Within DFT-r2SCAN, Sr5Au6 (Cmmm) is found to have a gold 5d occupation number per atom of 9.9 and a mean energy of the filled gold 5d states measured from the Fermi level of -4.61 eV.
BaCdOSe (P63mc) was studied in r2SCAN+rVV10, where its electron DOS effective mass equals 0.24 m_0, its Nc at room temperature equals 2.9e+18 cm^-3, its energy offset of the second conduction band from the first equals 0.49 eV, its hole mass equals 1.2 m_0, its density of states effective mass of holes equals 1.9 m_0 and its 300 K effective density of valence-band states NV equals 6.3e+19 cm^-3.